Simulation summary

Crystal	Space group	Case	Functional	Surface energy σ [J/m2]
CaPtZn (1 3 0)	Cmcm, no. 63	-	r²SCAN	0.9
Sr3Mg2In9	Immm	(001) surface	r²SCAN	0.6